Zr2Mo2C3(101) (space group No. 12)
functional: r2SCAN
specific surface energy: 2.22 J m⁻²

CuCr2O4 (space group No. 141)
functional: r²SCAN+U, quasi-harmonic to first order
mean linear thermal expansivity α (r2SCAN+U, T = 300 K): 10.0 ppm/°C
mean linear thermal expansion coefficient from 300 to 1000 K calculated with r2SCAN+U: 11.7 ppm/°C
r2SCAN+U Grüneisen parameter γ at 300 K: 1.78
αK_T at 300 K from r²SCAN+U: 5.28 MPa/K

MgSbF5 (space group No. 15)
functional: r²SCAN+rVV10
remark: with a line 91% as strong at 265 cm⁻¹
frequency of the most intense Raman mode in the 120–400 cm⁻¹ range: 219 cm-1

MgVO3 (space group No. 2)
functional: r²SCAN+U
formation energy from the elements: -2.73 eV atom⁻¹

HfPd2 (space group I4/mmm)
functional: r²SCAN, harmonic
frequency of the lowest-lying optic mode at the Brillouin-zone centre (r²SCAN, imaginary taken as negative): 133 cm-1
highest zone-centre mode frequency from r²SCAN, neglecting LO–TO splitting: 189 cm-1
min. cell-doubling phonon freq. (r2SCAN, imaginary as negative): 29 cm-1
softest unstable phonon frequency calculated with the r2SCAN functional (negative, or 0 if there is none): 0 cm-1
highest r2SCAN phonon frequency: 191 cm-1
r2SCAN phonon frequency averaged over all modes: 119 cm-1

LuNi5(30-31) (space group No. 191)
functional: r2SCAN
specific surface energy: 2.20 J m⁻²

Sc2Mg3Ag3 (space group No. 160)
functional: r2SCAN
shear modulus G: 28 GPa
Young's modulus E: 73 GPa

Sr2Ag5Cd5(021) (space group No. 65)
functional: r2SCAN
specific surface energy: 0.77 J m⁻²

LiZn2InS4 (space group No. 121)
functional: Boltzmann equation in r²SCAN+rVV10
wave-like tunneling fraction of the lattice thermal conductivity at 300 K from the Boltzmann transport equation with r2SCAN: 0.72 %
κL anisotropy (max/min) at 300 K from the r²SCAN phonon BTE: 1.03
minimum over directions of the lattice thermal conductivity κl at 300 K from r2SCAN Boltzmann transport: 12.73 W/m-K
mean fractional phonon linewidth at T = 300 K from r²SCAN Boltzmann transport calculations: 1.12 %
lattice thermal conductivity (κxx + κyy + κzz)/3 at 300 K (r2SCAN, BTE): 13.02 W/m-K

Mn7Co (space group Im-3m)
functional: r²SCAN+DMFT at 600 K with a fixed double counting, paramagnetic, with an assumed rate for phonons
DMFT resistivity at 600 K: 119 μΩ-cm
thermopower at 600 K from DMFT: -5.8 μV/K

AuCrO4 (space group No. 2)
functional: r²SCAN+U
r2SCAN+U BTE phonon MFP at 50% thermal conductivity accumulation at 300 K: 62.1 nm
relative weight of four-phonon processes in the scattering of heat-conducting phonons at 300 K (r2SCAN+U Boltzmann transport): 4.2 %

palmierite-type Ba3V2O8
functional: AMSET (on r²SCAN's bands)
electron mobility in the photodiode: 1.2 cm²/(V s)
hole drift mobility in the photodiode: 0.6 cm²/(V s)

HoAlO3 (space group Pnma), (100) surface
functional: r²SCAN+rVV10
specific surface energy: 2.02 J m⁻²

Bi2WO6 (space group Aea2)
functional: an independent-particle absorption spectrum (r²SCAN, shifted to HSE06's gap)
calculated absorption onset relative to the band gap: 0.44 eV
589 nm birefringence: 0.067
refractive index n (λ = 589 nm): 2.38

Sr2Au3In4 (space group P-62m), (20-21) surface
functional: r2SCAN
specific surface energy: 0.77 J m⁻²

Zn3Ta2O8(111) (space group No. 15)
functional: r2SCAN
specific surface energy: 0.90 J m⁻²

Cu2ZnSiTeS3 (space group No. 1)
functional: HSE06
calculated band-gap energy: 2.32 eV

Ca2Au6Si (space group No. 225)
functional: r2SCAN
formation energy from the elements: -0.54 eV atom⁻¹

LaGaOSe2 (space group Pca21)
functional: HSE06
calculated smallest valence-to-conduction band separation at the same k-point: 2.61 eV

zinc-blende Ge0.5Si0.5 (space group No. 216)
functional: r2SCAN
splitting between the lowest and next conduction bands at the conduction band minimum: 0.74 eV
minimum splitting between the top two valence bands near the VBM: 0.00 eV
hole effective mass in the lightest direction: 0.26 m0
mh* along the heaviest direction: 0.26 m0
abs(Ev↑ − Ev↓): 0.00 eV
separation ΔE between the top valence band and the next lower band at the hole band edge: 0.00 eV

BiSnSbO6 (space group P312)
functional: r2SCAN
net magnetization: 0.00 μ_B/atom

YAl3Ge3 (space group R-3)
functional: r2SCAN
volumetric mass density: 4.20 g/cm^3
E_compound − E_competing phases: -5 meV per atom
cohesive energy: 4.14 eV atom⁻¹
total density of states (TDOS) at EF: 0.11 per eV per atom

In5Bi3 (space group No. 140)
functional: r2SCAN
median-to-maximum ratio of the plasma frequencies along the three principal axes: 1
fraction of incident solar radiation absorbed by a flat surface: 19 %
visible light transmittance of a film 10 nm thick: 13 %
negative of the ratio of the real to the imaginary part of the permittivity at 532 nm: 1.54
532 nm reflectivity: 82 %
reflectivity difference ΔR between polarisations at λ = 532 nm: 1 points

Chevrel phase CaMo6Se8
functional: r²SCAN+rVV10
largest principal value of ωp: 1.12 eV
ratio of the highest to the intermediate plasma energy ħω_p: 1.02

Y3C (space group No. 12)
functional: rev-vdW-DF2
volumetric mass density: 4.64 g/cm^3
E_compound − E_competing phases: 46 meV per atom
total density of states (TDOS) at EF: 1.45 per eV per atom

antifluorite Ca2Ge
functional: a fit to the RPA's screening (on r²SCAN's bands)
inverse screening length: 1.13 Å⁻¹

Ba2AgGa7(103) (space group No. 115)
functional: r2SCAN
specific surface energy: 0.79 J m⁻²

In2SbSe (space group P4/mmm)
functional: r2SCAN
volumetric mass density: 6.74 g/cm^3
E_compound − E_competing phases: 109 meV per atom
cohesive energy: 2.82 eV atom⁻¹
total density of states (TDOS) at EF: 0.30 per eV per atom

tetragonal TlInTe2
functional: r²SCAN+rVV10
max. AOFM for longitudinal acoustic waves: 426.70 10⁻¹⁵ s³/kg
Brillouin figure (n⁷p²/ρv)_max: 4277.1 10⁻⁹ m² s/kg
pressure derivative of the average refractive index (dn/dP): 88.46 10⁻³ per GPa
largest stress-optical coefficient: 87.75 per TPa

Na2Ti12O25 (space group No. 1)
functional: HSE06
formation energy from the elements: -3.11 eV atom⁻¹

defect chalcopyrite HgGa2Te4 (space group No. 82)
functional: r2SCAN
shear modulus G: 18 GPa
Young's modulus E: 45 GPa

SrMg3SiN4 (space group No. 8), temperature: 300, grain: 20
functional: r2SCAN
κL along c at 300 K (r2SCAN-BTE): 7.34 W/m-K